Simulation summary

compound	space group	system	theory	remark	result
monoclinic HfO2	#14	interstitial Li neighboring Sn at the Hf position, total magnetic moment 0 μB for q = +1 and 1 μB for q = 0	DD-r2SCAN + one-dimensional multiphonon theory with HSE06 coupling	one charge is never the lowest (negative U); from an extrapolated curve; near or past the s-wave limit, so it only shows fast capture; such values missed their lab check badly, and real capture can be far faster	direct MPE electron capture cross section at 300 K (initial charge +1) 7.7e-13 cm²
the gas-phase ligand exchange Ti(C2H5)2F2 + Zn(C2H5)2 → Ti(C2H5)3F + Zn(C2H5)F	-	-	ωB97X-D3(BJ)	-	entropy of reaction at 298 K and 1 bar 1.6 J/(mol K); zero-point energy correction to the reaction enthalpy -3.3 kJ mol⁻¹
antipolar orthorhombic (Pbca) Hf0.5Zr0.5O2 with Mg on 3.12% of the cation sites, compensating vacancies on 1.56% of the O sites and uncompensated vacancies on 1.56% of the O sites	-	stress-free, one quasi-random Zr16Hf15MgO62 cell	r2SCAN+rVV10	not checked against measurements	pseudocubic short-axis length 5.012 angstrom; intermediate edge length of the pseudocubic cell 5.074 angstrom; longest pseudocubic lattice constant 5.228 angstrom
Ru(dmbd)(CO)3(ads) → Ru(CH3C(CH2)C(CH2)CH2)(CO)3(ads) + H(ads) on Ru(10-15) bearing 5.9 NH per square nanometre	-	1.69 nm² cell, dmbd: 2,3-dimethylbutadiene	r2SCAN+rVV10//rev-vdW-DF2	the same calculation in rev-vdW-DF2 missed its lab check on clean surfaces' barriers; the barrier may be far too high, as the path may not begin at the reactant's lowest pose; the layer rearranges into a higher form than its reference, and a lower one may exist; the search may have missed a lower arrangement of the layer; further bonds break past the saddle	saddle-point energy with respect to the gaseous reactant -3.24 eV
baddeleyite (O2Zr)	-	Nb at the Zr position neighboring Mg at the Zr position, ground-state configuration in each charge state	HSE	the pair may not be bound; not checked against measurements	relaxation volume of the defect with charge -3, electron chemical potential at the VBM 2.1 Å3; relaxation volume of the defect with charge -3, electron chemical potential at the CBM 3.8 Å3
(100) face of bare copper	-	ordered monolayer of the carboxylic acid C13H10O2 (R-COOH → RCOO* + ½ H2, R = biphenyl-4-yl), 4.51 × 10¹⁴ molecules/cm², 2 per cell	r2SCAN+rVV10 on rev-vdW-DF2 geometries	this kind of calculation missed its lab check; such changes were mostly too negative	work function change upon coating -1.51 eV
Si3≡C• adatom over a second-layer C near the polar-face SiO2/4H-SiC interface	-	0.5 Å into the amorphous SiO2 from interface 1, the Si face, (0001), of 4H-SiC against SiO2, total charge 0, reaction: C• + HF → C-F + H	HSE	one path at one site in one model; the released atom ends up bonded, not free; an end point may not be fully relaxed; the path dips below its start; not checked against measurements	reaction energy ΔEr (EFS − EIS) -0.41 eV
amorphous In-Ga-Zn oxide (In:Ga:Zn = 2:3:1)	-	In atom (bonded to 6 O; 3.83 Å from the defect) at interstitial H (charge -1; as a hydroxyl; nearest metals Ga at 2.3 Å, Ga at 2.3 Å, Ga at 2.7 Å, In at 2.8 Å and In at 2.9 Å)	r²SCAN	such values missed their lab check, which had only other elements; a learned potential made the glass; metals trap two of the electrons, and in HSE06 such forms are almost never as stable as charge +1	¹¹⁵In NQCC (C_Q) -242 MHz; η (EFG) 0.84
Al2Cu	#140	vacancy-assisted Co migration, from substitutional Co on the Al sublattice plus an Al vacancy, the most stable pair having Co on an Cu site	r²SCAN	not checked against measurements; activation energies built on it missed their lab check	Em (3D) 1.04 eV; E_saddle,max (solute hops) − E_min (solute–vacancy pair) 1.04 eV
interstitial H in amorphous In-Ti oxide (In:Ti = 5:1)	-	mean over samples	HSE06 (relaxed in HSE06)	a learned potential made the glass; the activation energy is too high, to judge by measurements on In-Ga-Zn oxides	Em (long-range, from the deepest site), q = +1 1.37 eV
amorphous Ga-Zn mixed oxide with a molar Ga-to-Zn ratio of 5:1	-	O atom (bonded to 3 Ga; 3.07 Å from the defect) at an O vacancy holding one H (charge -1; as H on metal; the missing O was bonded to 3 Ga; nearest metals Ga at 1.5 Å, Ga at 1.5 Å, Ga at 1.8 Å, Ga at 3.3 Å and Ga at 3.5 Å)	r²SCAN	not checked against measurements; a learned potential made the glass; metals trap two of the electrons; without the cell's charged background, about 0.2 eV higher per unit of positive charge; with the core hole its sign may differ	initial-state chemical shift of the O 1s binding energy from its mean in the defect-free film 0.26 eV; defect-induced initial-state shift in the O 1s binding energy of the same atom -0.02 eV
H/Ge(110) at a coverage of one H on every top-layer Ge atom	-	etch step (*Ge)(*GeH)2GeH + H(g) → Ge-H-Ge, with the radical bridging the two atoms whose bond has parted (H• breaking the Ge-Ge chain bond), computational cell spanning 1.36 nm² in the surface plane	r2SCAN+rVV10	its k-points omit Γ, so the gap may be too wide	calculated Eg of the thin slab before reaction, surface states included 2.13 eV; calculated E_LUMO − E_HOMO of the reacted thin slab (surface states counted, any gas product removed) 0.72 eV
α-Al2O3	R-3c	Rh on Al's site, charge -2, spin 1, about C3 symmetry, nucleus: Al with 6 O at 1.81 to 2.08 Å, 2.75 Å from the atom with the most spin, mean of 3 alike	r2SCAN on HSE06 geometries	-	²⁷Al quadrupolar coupling constant -3.02 MHz; Voronoi spin population of the atom -0.001 electrons
amorphous phase of In-Ga-Zn-O with 2:1:2 cation stoichiometry	-	O atom (bonded to 1 In, 1 Ga and 1 Zn; to 2 In, 1 Ga and 1 Zn without the defect; 2.43 Å from the defect) at an O vacancy (charge 0; the missing O was bonded to 2 In and 1 Zn; nearest metals In at 1.9 Å, Zn at 2.3 Å, Zn at 2.6 Å, In at 2.7 Å and Zn at 3.2 Å)	r²SCAN	such values missed their lab check; a learned potential made the glass; it may ionize in a larger cell	C_Q (e²qQ/h) of ¹⁷O 4.21 MHz; η (EFG) 0.59
a single Ag adatom on Ir(111) under 1.5% of biaxial compression	-	-	transition-state theory on PBEsol with r2SCAN+rVV10's prefactor	not checked against measurements	Γ_hop per path in the easiest direction at 25 °C 2e+10 s⁻¹; Γ_hop per path in the easiest direction at 100 °C 4.6e+10 s⁻¹
gas-phase conversion of TaCl4F to TaCl3F2 via protonolysis by HF with release of HCl	-	-	r2SCAN-D4//ωB97X-D3(BJ)	the same calculation in ωB97M-V missed its lab check on activation energies	enthalpy of activation at 298 K (singlet pathway, from separated reactants) -22.3 kJ mol⁻¹